At the r²SCAN+rVV10 level, ordered Hf0.5Zr0.5SnSe4 (C2, No. 5) (remark: doubtful: it includes the strain energy of another functional's geometry) shows a mixing enthalpy with respect to I-4 ZrSnSe4 and I-4 HfSnSe4 of 0.011 meV/atom.